amorphous SiO2 with 4.1 OH per nm², MoCl5 adsorbed on a full inhibitor layer of pivalic acid (bound by tBuCOOH + OH* → C5H9O2* + H2O; 2.8 per nm²), less one molecule per cell,, 1.45 nm² cell, gas at 10 Pa
functional: transition-state theory on rev-vdW-DF2//r2SCAN+rVV10
remark: not checked against measurements; one patch of a glass that a learned potential made; the slab has a lower form; with estimated vibrations
log10 of the equilibrium fractional coverage by the intact molecule, ignoring reactions (400 °C): -7.0